DFT results

At the PBEsol on HSE06 geometries level, O on As's site next to a vacancy of Ga in zinc-blende GaAs (F-43m) (charge -1, spin 1/2, about Cs symmetry, nucleus: As with 4 Ga at 2.45 to 2.47 Å, 4.16 Å from the atom with the most spin, mean of 2 alike, the lower in isotropic coupling's size of 2 such) (remark: rough, as it's sensitive to the k-mesh) shows a quadrupole coupling constant e²qQ/h of ⁷⁵As of 9.56 MHz.